Simulation summary

Ag4HgGe2S7 (Cc), neutral S vacancy, S-rich by r2SCAN meta-GGA → formation enthalpy 1.27 eV
B₂MnO₆Zr (R3̄, no. 148), neutral vacancy on the oxygen sublattice, O-rich by r2SCAN+U → formation enthalpy 6.83 eV
CsSbSe2 (P21/c), neutral Sb vacancy, Sb-rich by r2SCAN+rVV10 → formation enthalpy 2.02 eV
Cu₃PTe₄ (I4̄2m, no. 121), neutral vacancy on the copper sublattice, Cu-rich by r2SCAN+rVV10 → formation enthalpy 0.07 eV